Computed values

r2SCAN+U, with Tb³⁺ and U = 5 eV predicts that cubic TbTeF (P2_13) (U: 5, valence: 3) has an energy position of the topmost occupied 4f state from r²SCAN+U of -3.6 eV and a position of the lowest unoccupied 4f level (r2SCAN+U) of 2.6 eV.

r2SCAN+U, with Gd³⁺ and U = 5 eV gives tetragonal GdYH2O2 (P-4m2) (U: 5, valence: 3) an energy position of the topmost occupied 4f state from r²SCAN+U of -5.3 eV and a position of the lowest unoccupied 4f level (r2SCAN+U) of 6.3 eV.

r2SCAN+U, with Tb³⁺ and U = 5 eV predicts that monoclinic Tb4Ga2O9 (P2_1/c) (U: 5, valence: 3) has an energy position of the topmost occupied 4f state from r²SCAN+U of -0.3 eV and a position of the lowest unoccupied 4f level (r2SCAN+U) of 5.8 eV.